- SrAgAl (space group P-62m): GGA-PBEsol bulk modulus 48 GPa
- CuCa3N2O (space group P4/mmm): GGA-PBEsol bulk modulus 99 GPa